DFT results

Q: What does PBE0-D3(BJ)/SMD//B3LYP-D4 give for the aqueous oxidation of the Si-Ge bond of Si(GeH3)F2-GeH3 (a cluster model of SiGe) by HO2⁻ (3 further explicit waters, etchant at 1 mol/L, multistep oxidation) (remark: this method missed its lab check)?
A: The complexation free energy at 25 °C (reactant complex minus separated reactants) is 27.7 kJ/mol, the ΔG(separated reactants → intermediate adduct) at 25 °C is -37.4 kJ/mol, the free energy of the second transition state (formation of the Ge-O bond, cleavage of the Si-Ge and O-O bonds and hydrogen transfer) with respect to the isolated reactants at 25 °C is -23.3 kJ/mol and the free energy of the product complex with respect to the isolated reactants at 25 °C is -487.4 kJ/mol.

Q: What does r²SCAN give for a W dopant on a Ga site (W$_\text{Ga}$) in CuAu-I AlGaAs$_2$ (an ordered alloy)?
A: The net atomic charge of W from Bader analysis, defect charge state +1 is 1.00 e.

Task: estimate the r²SCAN result for an O atom (bonded to 1 In and 2 Zn; to 1 In, 1 Ga and 1 Zn without the defect; 2.51 Å from the defect) at an O vacancy (charge +2; the missing O was bonded to 1 In and 3 Zn; nearest metals In at 2.2 Å, Zn at 2.3 Å, Zn at 2.4 Å, Zn at 2.5 Å and Ga at 3.6 Å) in low-density amorphous InGaZnO$_4$ (5.24 g/cm³) (remark: such values missed their lab check; a learned potential made the glass; includes a lasting rearrangement of the glass).
Answer: C_Q(¹⁷O) 6.50 MHz and electric field gradient asymmetry parameter 0.31

Task: estimate the r2SCAN ΔSCF on r2SCAN+rVV10 geometries result for an F atom (bonded to S, and to Hf of the surface) of intact adsorbed SF6 on bare monoclinic HfO2(-111) (coverage 0.76 per nm²) (remark: not checked against measurements).
Answer: initial-state contribution to the F 1s core-level shift relative to F bonded to S in gas-phase SF$_6$ 0.89 eV

Q: What does r2SCAN+rVV10 give for acetylacetone (enol) adsorbed on amorphous SiO2 with 4.1 OH per nm² (coverage 0.69 per nm², intact) (remark: one small patch, and a learned potential made the glass; the surface is metastable, as it has a lower form)?
A: The length of the shortest O-H···O H-bond, measured from the surface H atom to the acceptor is 1.68 Å, the largest C-O bond length change, adsorbed minus free molecule is 0.020 Å and the largest C-C bond length change, adsorbed minus free molecule is -0.011 Å.

Q: What does r2SCAN+rVV10 give for Al$_{0.67}$Sc$_{0.33}$N:Si with compensating cation vacancies, layered hexagonal with the layers fixed flat, cation-site fractions 6.25% Si and 2.08% vacant (stress-free, one quasi-random Al28Sc16Si3N48 cell)?
A: The ECN of N is 4.2 and the average first-shell bond length of N is 1.989 Å.

Task: estimate the rev-vdW-DF2 result for a CH$_3$NH adsorbate on γ-phase TiAl(110) with Al termination.
Answer: d(N_ads–Al_surf), shortest 1.99 Å, intramolecular C–H bond length of the adsorbed species 1.10 Å, intramolecular C–N bond length of the adsorbed species 1.49 Å and intramolecular N–H bond length of the adsorbed species 1.03 Å

Q: What does optB88-vdW//rev-vdW-DF2 give for the cyclo-C(CHCH)CCHCHCH adsorption structure on Rh(211) (remark: the same calculation in rev-vdW-DF2 missed its lab check)?
A: The E$_f$ (vs. CH$_4$(g), H$_2$(g)) is 6.32 eV.

Task: estimate the RPBE result for Si on Fe's site at the 1/2⟨111⟩ edge dislocation in Fe (space group #229) (Burgers vector 1/2⟨111⟩, line along ⟨112⟩, glide plane (110), one defect per 7.0 Å of line).
Answer: Si nearest-neighbour distance in bulk 2.48 Å and Löwdin partial charge of Si in bulk material -0.70 e

Task: estimate the transition-state theory on optB88-vdW//r2SCAN+rVV10 result for the reaction Hf(NMe2)4 → Hf(NMe2)3* + NMe2* (with further changes of bonds; Hf(NMe2)4 = tetrakis(dimethylamido)hafnium) on hydroxyl-covered wurtzite ZnO(0001) (bridging OH coverage 5.6 nm⁻²) (1.08 nm² cell, gas at 10 Pa) (remark: r2SCAN+rVV10 missed its lab check on sticking probabilities; crowded by its periodic images; includes a rearrangement of the surface; the polar slab has an unscreened field; the saddle may be that of another motion; with estimated vibrations).
Answer: Arrhenius activation energy of the surface reaction starting from the adsorbed state at 250 °C 0.34 eV and log10 of the surface reaction rate constant relative to the adsorbed state, k in s⁻¹, T = 250 °C 9.1

Q: What does detailed balance with unit sticking on RPBE//rev-vdW-DF2 give for WO$_2$I$_2$ on the (110) surface of tungsten (remark: the same calculation in rev-vdW-DF2 missed its lab check on binding energies; some starts fell apart, so it may be short-lived)?
A: The common logarithm of the desorption rate coefficient k$_{des}$ in s⁻¹ at 200 °C is -17.9, the common logarithm of the desorption rate coefficient k$_{des}$ in s⁻¹ at 300 °C is -11.6 and the common logarithm of the desorption rate coefficient k$_{des}$ in s⁻¹ at 400 °C is -7.2.

Task: estimate the DD-RSH-CAM result for a Ca dopant on a Sn site (Ca$_\text{Sn}$) in rutile SnO$_2$.
Answer: luminescence band width at 300 K for capture of a hole by the defect with charge -1 0.68 eV